We ran optB88-vdW on rev-vdW-DF2 geometries on an ordered monolayer of the phosphonic acid C8H19O3P (R-PO(OH)2 → RPO3H* + ½ H2, R = octyl) on bare Ni(111) (remark: this kind of calculation missed its lab check) and found that its SAM packing density with the lowest energy per adsorbate (3.21 vs 3.85 vs 4.81) is 4.81 molecules/nm².
When a Na–Y defect pair (Na(Ca)–Y(Ca)) in cubic calcium fluoride (lowest-energy structure taken separately for each charge) is calculated with HSE06 (remark: not checked against measurements), the change in defect formation energy at -1.5% volumetric strain under hydrostatic deformation, charge state 0 is 4 meV, the change in defect formation energy at +1.5% volumetric strain under hydrostatic deformation, charge state 0 is -7 meV, the E_f(ε) − E_f(0) for charge state q = 0, biaxial strain ε = -2% in the (001) plane, most favorable orientation is 0 meV, the E_f(ε) − E_f(0) for charge state q = 0, biaxial strain ε = +2% in the (001) plane, most favorable orientation is -27 meV, the E_form(ε = -1%) − E_form(ε = 0), uniaxial σ ∥ [110], q = 0, lowest-energy orientation is -2 meV and the E_form(ε = +1%) − E_form(ε = 0), uniaxial σ ∥ [110], q = 0, lowest-energy orientation is -6 meV.
When an O atom (bonded to 1 Ga and 2 Zn; to 1 Ga and 3 Zn without the defect; 1.62 Å from the defect) at interstitial H (charge -1; as a hydroxyl; nearest metals Zn at 2.4 Å, Ga at 2.5 Å, Ga at 2.5 Å, Ga at 2.6 Å and Zn at 3.3 Å) in a-InGaZnO (In:Ga:Zn = 2:1:3) is calculated with LAK on r2SCAN geometries (remark: such values missed their lab check; a learned potential made the glass; metals trap two of the electrons, and in HSE06 such forms are almost never as stable as charge +1; includes a lasting rearrangement of the glass), the C_Q(¹⁷O) is -3.59 MHz.
When the reaction SiCl3* → SiCl2* + Cl* (decomposition of an adsorbed fragment; the group's Cl moves to a surface Ge atom that is bonded to its site, and its Si atom bonds to a surface Ge atom that is bonded to its site) at neighbouring atoms of two dimers in one row (Ge-SiCl3 and Ge-Cl) on otherwise clean Ge(001)-(2×1) surface (A = 2.56 nm² per surface cell) is calculated with r2SCAN+rVV10, the ZPVE correction to the activation barrier is -0.02 eV.
When the O atom (of those within 4 Å) whose 1s level changes most at an O vacancy (charge +2) in amorphous oxide of Ga and Zn in the atomic ratio 1:1 is calculated with LAK ΔSCF on r2SCAN geometries (remark: not checked against measurements; a learned potential made the glass; without the cell's charged background, about 0.2 eV higher per unit of positive charge; most sites include a lasting rearrangement of the glass), the relative O 1s binding energy (O mean in the defect-free film set to zero), mean across the 5 sites with 3 Ga + 1 Zn coordination is 1.01 eV and the relative O 1s binding energy (O mean in the defect-free film set to zero), mean across the 7 sites with 1 Ga + 2 Zn coordination is -0.17 eV.
When substitutional F at the O site in amorphous InGaZnO₄ (site-averaged, E_F at the CBM, relative to ½F₂ and ½O₂) is calculated with DD-PBE0 (remark: a learned potential made the glass; not checked against measurements; some sites trap no further electrons), the E_f (q = +1) is -0.48 eV.
When the dissociation of BH₂OC(CF₃)(CHC(CF₃)(O))* into hfac* and BH₂* on the Ru(0001) surface (hfac: hexafluoroacetylacetonate) is calculated with harmonic transition-state theory on RPBE//rev-vdW-DF2 (remark: a lower, chelated state may have been missed), the log10 k_f(200 °C) in s⁻¹ is 5.0, the log10 k_f(300 °C) in s⁻¹ is 6.4 and the log10 k_f(400 °C) in s⁻¹ is 7.4.
When a Be–vacancy defect pair (Be(Ga)–V(N)) in wurtzite gallium nitride (total spin moment of 1 μB in the +1 charge state and 0 μB in the 0 charge state) is calculated with HISS + one-dimensional multiphonon theory with HSE06 coupling (remark: one charge is never the lowest (negative U); from an extrapolated curve; other routes probably dominate; such values missed their lab check badly, and real capture can be far faster), the σ_p(T = 300 K) for direct multiphonon capture of a hole at a defect of charge 0 is 3.1e-17 cm².
When Li at the coincidence interface of Cu(111) with Ru(0001) (substituting on the most open Cu site, one solute atom per 0.72 nm², matched at 13:12 surface cells, rotated by 16.1°, Ru strained by -2.7% and -2.7%) is calculated with r2SCAN (remark: not checked against measurements; an idealized interface, with no sites tried inside the Ru), the segregation energy from substitutional solution in bulk copper (negative when the solute is bound) is -0.15 eV.
When an In atom (bonded to 6 O; 3.99 Å from the defect) at an O vacancy (charge 0; the missing O was bonded to 1 In and 2 Zn; nearest metals Zn at 1.4 Å, Zn at 1.7 Å, In at 1.9 Å, Zn at 3.4 Å and Zn at 3.5 Å) in amorphous oxide of In and Zn in the atomic ratio 1:1 is calculated with HSE06 on r2SCAN geometries (remark: such values missed their lab check, which had only other elements; a learned potential made the glass; the sign means little, as η is near 1), the C_Q (e²qQ/h) of ¹¹⁵In is 167 MHz.
When Sn diffusion along the coincidence interface of Cu(111) with bcc Ta(110) (14:10 surface unit cells, twist angle 10.2°, in-plane strain in Ta of 3.1% and -2.7%) is calculated with r2SCAN (remark: this method missed its lab check; an idealized interface), the energy of Sn in the substitutional position above its ground-state configuration there is 0.00 eV and the relative energy of the substitutional Sn–vacancy pair on Cu sites, referenced to the most stable Sn state there is 0.28 eV.
When the aqueous cleavage of the Si-O bond of Si(OSi(OH)3)F2-OSi(OH)3 (a cluster model of SiO2) by water (helped by H3PO4) (3 additional explicit water molecules, 1 M etchant, associative mechanism) is calculated with ωB97M-V/SMD//B3LYP-D4 (remark: this method missed its lab check; the change with temperature is unreliable), the activation free energy at 80 °C (largest rise from the reactants or any earlier minimum) is 66.2 kJ/mol, the log10 of the Eyring rate constant per bond (s⁻¹) at 80 °C and 1 M etchant is 3.1, the activation free energy at 160 °C (largest rise from the reactants or any earlier minimum) is 86.2 kJ/mol and the log10 of the Eyring rate constant per bond (s⁻¹) at 160 °C and 1 M etchant is 2.6.